Compound, Space group, Case, Theory, Result, observed
Sn2NBr, Pmn21, "sheet, 2 layers", PBE+D3(BJ), "calculated direct gap Eg,dir 0.540 eV", -
Ga3PAs2, P6_3mc, "(10-10) facet, 10.2 Å thick film", HSE06@PBE, ionization energy 5.3 eV, -
Co5Cu, Cm, -, DFT-PBE, magnetization M 1.3 μB per atom, -
Pd, Fm-3m, -, DFT-PBE, bulk modulus K 170 GPa, bulk modulus = 195 GPa (corrected for zero-point effects)
ordered Sn0.5Ge0.5O2, P-42_1m, "(001) facet, 12.2 Å thick film", CHGNet 0.3.0+D3(BJ) (machine-learned potential), γ_surf 1.9 J/m^2, -
MgZnO2, Pm, "Ga substituting for Zn (site 1 of 3), 1 in 6", DFT-PBE, cell length a 5.285 Å; unit cell dimension b 3.061 Å; c-axis lattice parameter 7.486 Å; mean distance between the dopant and its 6 nearest neighbours 2.111 Å; change in cell volume per atom 2.034 %, -
t-ZrO2, -, "(100) facet, 3.6 Å thick film", DFT (r2SCAN), electron affinity 2.5 eV, ZrO2 (phase not stated): electron affinity = 2.4 eV
PtPdSe2S2, P-1, "neutral selenium antisite on the platinum site (site 2 of 2), 24-atom supercell", TPSS, calculated largest eigenvalue gap in the neighborhood of the Fermi level 0.295 eV; calculated E_gap (HOMO-LUMO) 0.295 eV, -